Simulation summary

Formula; Space group; Theory; Result
Y3La2CaTe6; C2/m, No. 12; r2SCAN+rVV10; calculated fundamental gap including spin–orbit effects 0.00 eV
C4H10BaN8O6; P-1; r2SCAN+rVV10; "EFG V_zz (Ba) -7.75 ×10²¹ V/m²; EFG asymmetry parameter η at the Ba site 0.33; size of the Ba NMR quadrupolar coupling C_Q 44.2 MHz; max. NQR freq. (Ba) 22.5 MHz"